Computed values

## amorphous In-Ga oxide (In:Ga = 3:1), In atom (bonded to 5 O; to 6 O without the defect; 3.92 Å from the defect) at an O vacancy holding one H (charge -1; as H on metal; the missing O was bonded to 2 In and 2 Ga; nearest metals Ga at 1.8 Å, In at 2.3 Å, In at 2.6 Å, Ga at 3.4 Å and Ga at 3.5 Å)
DFT-r2SCAN results
remark: not checked against measurements; a learned potential made the glass; the structure isn't a minimum in HSE06; it may ionize in a larger cell; metals trap two of the electrons, and in HSE06 such forms are almost never as stable as charge +1; includes a lasting rearrangement of the glass; without the cell's charged background, about 0.2 eV higher per unit of positive charge; with the core hole its sign may differ
In 1s binding energy shift in the initial-state approximation, relative to the In mean in the pristine film: 0.28 eV
initial-state indium 1s core-electron binding energy minus that of the same atom without the defect: 0.13 eV

## In2O3 (amorphous), In atom (bonded to 4 O and 1 H; to 5 O without the defect; 1.96 Å from the defect) at interstitial H (charge -1; as H on metal; nearest metals In at 1.9 Å, In at 2.0 Å, In at 2.9 Å, In at 3.3 Å and In at 3.4 Å)
DFT-r2SCAN results
remark: not checked against measurements; a learned potential made the glass; the structure isn't a minimum in HSE06; usually not the lowest form at this charge; without the cell's charged background, about 0.2 eV higher per unit of positive charge; with the core hole its sign may differ
In 1s binding energy shift in the initial-state approximation, relative to the In mean in the pristine film: 0.10 eV
initial-state indium 1s core-electron binding energy minus that of the same atom without the defect: -0.25 eV